Computed values

## magnesium monoxide (Fm3̄m, cubic), Sᵢ diffusion, path: the lowest for long-range travel within one plane, charge +2
GGA-PBEsol results
remark: a rival form or path lies close; not checked against measurements
ΔVm (> 0 if the migration barrier rises under compression): -1.9 Å³
dE_m/dε for in-plane biaxial strain, (001) plane (ε > 0 in tension, min. over orientations): -118 meV/%
strain derivative of the migration barrier for biaxial strain in the (001) plane (tensile positive), maximum over orientations: 98 meV/%
minimum strain derivative of the migration barrier over orientations, uniaxial stress along [110] (tensile strain positive): -86 meV/%
maximum strain derivative of the migration barrier over orientations, uniaxial stress along [110] (tensile strain positive): 108 meV/%